According to SOGGA11, Fe2Co3Ni (space group C2/m, no. 12) has a magnetization M of 1.79 Bohr magnetons per atom.

According to mTASK, BaSrCrTaO6 (space group F-43m, no. 216) (P = 4 GPa) (remark: not the ground state) has a magnetization M of 0.30 Bohr magnetons per atom.

According to GGA-PBEsol, TiCu2Pd (space group P4/mmm, no. 123) has a magnetization M of 0.27 Bohr magnetons per atom.

According to r2SCAN+rVV10, MgMnC2O6 (space group R-3, no. 148) has a magnetization M of 0.50 Bohr magnetons per atom.